DFT results

Crystal	System	Theory	Remark	net Bader charge of the reacting N atom at the TS [e]	net Bader charge of the reacting H atom at the TS [e]	net Bader charge of the reacting Hf atom at the TS [e]	net Bader charge of the reacting Cl atom at the TS [e]
amorphous Si3N4 surface with 4.3 NH2 nm⁻² and 4.3 NH nm⁻²	reaction N-H* + HfCl4 → N-HfCl3* + HCl at a full inhibitor layer of HCOOH (bound by HCOOH + NH2* → CHO2* + NH3; 4.3 per nm²), slab cell with a surface area of 1.16 nm²	r2SCAN+rVV10	one patch of a glass that a learned potential made; the slab has a lower form	-2.10	0.39	2.44	-0.47